When the surface reaction Ir(CH2CHCH2)3_ads → Ir(CH2CHCH2)2(CH2CHCH)_ads + H_ads on Ir(111) with 3.7 × 10¹⁴ cm⁻² of preadsorbed NH (lateral cell area: 1.61 nm²) is calculated with rev-vdW-DF2 (remark: this method missed its lab check on clean surfaces' barriers; the layer rearranges into a lower form than its reference; counts from the reactant's rearranged layer; the top may be too high, as its layer is in a higher form than the reactant's; the search may have missed a lower arrangement of the layer; the barrier may be far too high, as the top wasn't joined to the reactant; the barrier may be too low, as DFT didn't follow the whole path; no saddle, as the path falls straight to the products), the E_max(proposed path) − E(adsorbed reactant) is 0.68 eV.
When Hf0.5Zr0.5O2 + 12.5 at.% Al (cation basis), orthorhombic Pbca, antipolar, with 3.12% of O sites empty to balance the dopant charge (in-plane lattice fixed to the polar phase's (111) plane at +2% biaxial strain, most stable orientation of this phase, one Hf14Zr14Al4O62 special quasirandom structure) is calculated with r2SCAN+rVV10 (remark: not checked against measurements), the energy difference ΔE w.r.t. the monoclinic (m) film is 38.7 meV per formula unit.
We ran harmonic transition-state theory on optB88-vdW//rev-vdW-DF2 on the reaction Rh(C2H4)2(Cp)* → Rh(C2H4)2* + (Cp)* on Rh(111) precovered with 10.2 O per nm² (lateral cell area: 1.57 nm²) (remark: the same calculation in rev-vdW-DF2 missed its lab check on clean surfaces' barriers; the barrier may be too high, as the path starts above the reactants' lowest state; DFT didn't follow the whole path; may be too fast, as any rise to the separated fragments isn't counted) and found that its log10 of the reactive sticking probability at 300 °C, assuming no blocking by the layer is -5.5.
We ran DFT (r2SCAN) on the Cu interstitial adjacent to a Sn atom occupying a Hf lattice site in monoclinic HfO2 (charge state +1) and found that its net atomic charge from Bader analysis for one O atom 1.7 Å from the center of the defect is -1.32 e, its average Bader charge of 2 O atoms 1.9 Å from the defect center is -1.30 e, its net atomic charge from Bader analysis for one O atom 2.3 Å from the center of the defect is -1.34 e, its average Bader charge of 2 O atoms 2.9 Å from the defect center is -1.29 e, its net atomic charge from Bader analysis for one O atom 3.0 Å from the center of the defect is -1.34 e and its net atomic charge from Bader analysis for one Hf atom 3.0 Å from the center of the defect is 2.64 e.
When a Sn atom occupying a Ga lattice site adjacent to a S atom occupying a N lattice site in wurtzite GaN (total spin moment of 0 μB in the +2 charge state and 1 μB in the +1 charge state, with a metastable structure in the +2 charge state) is calculated with hybrid DFT (HSE06) (remark: the pair isn't bound at some charges), the E(2+/+) - E_VBM is 2.98 eV and the E_CBM - E(2+/+) is 0.23 eV.
We ran r2SCAN+rVV10 on a surface Si atom (bonded to 3 Co and 2 Si, and to Cl of the adsorbate; 0.1 Å below the adsorbate-free surface's top heavy atom; one of 2 alike) beside intact adsorbed SnCl4 on adsorbate-free CoSi2(111) cut to expose an intact Si-Co-Si sandwich layer (θ = 0.91 nm⁻²) (remark: partly dissociated, with a bond stretched by over 18%; at best metastable, as a reacted form is lower) and found that its Si-Co bond length (min) is 2.21 Å, its longest Si–Co bond length is 2.33 Å, its Si-Si bond length (min) is 2.54 Å, its maximum bond distance r_max(Si–Si) is 2.59 Å and its Si–Cl(ads) bond length is 2.26 Å.
When the homogeneous gas-phase protolytic reaction between Sn(CH3)I3 and HI producing SnI4 and CH4 is calculated with CCSD(T)//ωB97X-D3(BJ) (remark: the same calculation in ωB97M-V missed its lab check on activation energies; its basis overbinds saddles with such heavy atoms, so the barrier is probably too low), the enthalpic barrier at 298 K from infinitely separated reactants along the singlet reaction path is 145.0 kJ/mol.
When a Ru atom occupying a Ge lattice site in tetragonal GeO2 (charge 0, spin 1, about D2h symmetry, nucleus: Ru with 6 O at 1.95 Å, part of the defect and with the most spin) is calculated with PBEsol on HSE06 geometries (remark: not checked against measurements), the ¹⁰¹Ru quadrupole coupling constant CQ is 192 MHz.
We ran harmonic transition-state theory on r2SCAN+rVV10//rev-vdW-DF2 on cyclo[CCHCHCHCHCH]* -> cyclo[CCCHCHCHCH]* + H* on Si-terminated Mo5Si3(110) (remark: the same calculation in rev-vdW-DF2 missed its lab check on barriers) and found that its log10(kf/s⁻¹) at 200 °C is 5.3, its log10(kf/s⁻¹) at 300 °C is 6.6, its log10(kf/s⁻¹) at 400 °C is 7.4 and its log10 of the reverse rate coefficient in s⁻¹ per surface site at 300 °C, for unit coverages of the reacting species is 0.3.
When a T-phase (P42/nmc) Hf0.5Zr0.5O2 (101) film with 6 layers of metal ions and vacuum on both sides (indexed on a 3.6 × 3.6 × 5.2 Å cell, Hf and Zr in alternate planes, bare, 1 Be for Hf and 1 O vacancy per 45 Å² cell, dopants in the outermost cation layer) is calculated with PBEsol on r2SCAN+rVV10 geometries (remark: the same calculation in r2SCAN+rVV10 missed its lab check; the doped film is only metastable; the doped film is only metastable with the dopants in the middle; includes a rearrangement of a face with the dopants in the middle), the ΔE_seg(Be) relative to the middle of the film, < 0 if favorable is -1.333 eV per Be.
When an O atom (bonded to 1 In and 3 Zn at 1.90 to 2.11 Å) in amorphous In-Zn oxide (In:Zn = 1:2) (defect-free, quenched sample 3) is calculated with LAK on r2SCAN geometries (remark: such values missed their lab check; a learned potential made the glass; the sign means little, as η is near 1), the ¹⁷O quadrupole coupling constant (C_Q) is -2.45 MHz.
We ran HSE06 + transition-state theory with r2SCAN prefactors on interstitial H in amorphous Ga-Zn-O with an Ga/Zn atomic ratio of 1/5 (model 1 (150 atoms/cell)) (remark: a learned potential made the glass; the activation energy is too high, to judge by measurements) and found that its log10 of the frequency factor D0 for diffusion in cm²/s, charge +1, 100–400 °C is -0.4.
We ran rev-vdW-DF2 on the band of the rock of SiH2 bonded to two O (mixed with the skeletal bend at SiH2 bonded to two O; one mode per cell) at the reacting site after the step O-H* + O-SiH2(NEt2)* → (O)2SiH2* + HNEt2 (earlier: SiH2(NEt2)2 binds at O-H and loses NEt2 as HNEt2) on amorphous InGaZnO4 surface model (OH coverage = 6.9 nm⁻²) (A_cell = 1.2 nm²) (remark: such values missed their lab check in r2SCAN+rVV10; one small patch, and a learned potential made the glass; the product may have lower forms) and found that its band position (harmonic approximation) is 664 cm-1.
We ran r2SCAN on r2SCAN+rVV10 geometries on a C atom (in C9H24HfN3; bonded to 3 H and C; one of 3 alike) of the adsorbed product of the step O-H* + Hf(NEtMe)4 → O-Hf(NEtMe)3* + HNEtMe on hydroxyl-terminated hexagonal La2O3(0001) with a surface OH density of 10.0 nm⁻² (θ = 0.83 nm⁻²) (remark: one of several forms of this termination; the surface is metastable, as it has a lower form; the product may have lower forms) and found that its Bader charge on C in the ground state is 0.06 e and its spread of initial-state C 1s binding-energy shifts over like sites (maximum minus minimum) is 0.27 eV.
We ran HSE06-D3(BJ)//r2SCAN+rVV10 on the reaction N-InMe2* + N2H4 → N-InMe(NHNH2)* + CH4 (co-reactant's ligand exchange; following N-H* + InMe3 → N-InMe2* + CH4; the grafted In is bonded to one N and two NH2 of the surface) on (0001) surface of β-Si3N4 covered with NH2 (6.0 nm⁻²) and NH (6.0 nm⁻²) (lateral cell size 1.50 nm²) (remark: not checked against measurements; includes a rearrangement of the surface; other bonds change too) and found that its pre-reaction adsorption energy (negative = energetically favorable) is -0.69 eV.
We ran RPBE//rev-vdW-DF2 on CHCHC on the Al-terminated (110) surface of D0₂₃ ZrAl3 (remark: the same calculation in rev-vdW-DF2 missed its lab check) and found that its formation energy w.r.t. CH4(g) + H2(g) is 4.50 eV.